Computed values

The band of the rock of CH3 bonded to N (mixed with the antisymmetric N-C stretch of CH3 bonded to N; the 3rd highest in wavenumber of 3 such; 6 modes per cell) at the reacting site after the step O-H* + HfCp(NMe2)3 → O-Hf(NMe2)3* + CpH on α-cristobalite SiO2(101) with 4.9 single silanols per nm² (1.6 nm² cell) was studied in r2SCAN+rVV10 (remark: not checked against measurements; the product may have lower forms), where its out-of-plane IR intensity per cell equals 11 km/mol.